Computed values

According to PET-OMat-S+D3(BJ) (machine-learned potential), Al6N5P (P-6m2) has a formation energy from the elements of -0.33 eV/atom.
At the LDA level, LiSbTe2 (#166) shows a formation energy from the elements of -0.46 eV/atom.